Calculated properties

## orthorhombic Na$_{4}$AlNH$_{4}$ (Cmc2$_{1}$, no. 36)
r2SCAN+rVV10 results
density ρ: 1.77 g/cm3
ΔE vs. competing phases: 37 meV per atom
cohesive energy per atom: 2.78 eV/atom

## monoclinic NiSc$_{2}$O$_{3}$(O$_{2}$) (C2/c, no. 15)
r2SCAN+U results
density ρ: 4.44 g/cm3
ΔE vs. competing phases: 178 meV per atom

## monoclinic Mn$_{2}$FeCo (C2/m, no. 12)
r2SCAN results
density ρ: 7.54 g/cm3
ΔE vs. competing phases: 76 meV per atom
cohesive energy per atom: 4.06 eV/atom
N(E$_{F}$): 0.32 per eV per atom

## Sr2Y2Se5 (Pnnm)
r2SCAN+rVV10 results
density ρ: 4.90 g/cm3
ΔE vs. competing phases: 17 meV per atom
cohesive energy per atom: 5.19 eV/atom

## cubic BaHg$_{3}$Sc$_{2}$Os$_{2}$O$_{12}$ (Pn$\bar{3}$, no. 201)
r2SCAN+rVV10 results
density ρ: 9.40 g/cm3
ΔE vs. competing phases: 31 meV per atom
cohesive energy per atom: 5.09 eV/atom

## rhombohedral Ni$_{6}$FeO$_{7}$ (R$\bar{3}$, no. 148)
r2SCAN+U results
density ρ: 6.63 g/cm3
ΔE vs. competing phases: 24 meV per atom

## tetragonal CuInSiSe$_{4}$ (I$\bar{4}$, no. 82)
r2SCAN results
density ρ: 4.91 g/cm3
ΔE vs. competing phases: 4 meV per atom
cohesive energy per atom: 3.55 eV/atom

## tetragonal ZnIn$_{2}$S$_{4}$ (ZIS) (I$\bar{4}$, no. 82)
r2SCAN results
density ρ: 4.15 g/cm3
ΔE vs. competing phases: 12 meV per atom
cohesive energy per atom: 3.39 eV/atom
experiment: ZnIn2S4 ((III)a layered polytype, R3m): density = 4.42 g/cm³

## BaLaFe4As4 (P4/mmm)
r2SCAN results
density ρ: 6.60 g/cm3
ΔE vs. competing phases: 29 meV per atom
cohesive energy per atom: 4.31 eV/atom
N(E$_{F}$): 0.32 per eV per atom

## monoclinic GeTa$_{2}$Te$_{6}$ (C2/c, no. 15)
r2SCAN+rVV10 results
density ρ: 6.81 g/cm3
ΔE vs. competing phases: 76 meV per atom
cohesive energy per atom: 4.24 eV/atom

## rhombohedral Rb$_{2}$Sn$_{2}$O$_{3}$ (R$\bar{3}$m, no. 166)
r2SCAN results
density ρ: 4.65 g/cm3
ΔE vs. competing phases: -62 meV per atom
cohesive energy per atom: 3.93 eV/atom

## Sr2Zn2(SO4)3S (P-1), no spin
r2SCAN results
density ρ: 3.76 g/cm3
cohesive energy per atom: 4.58 eV/atom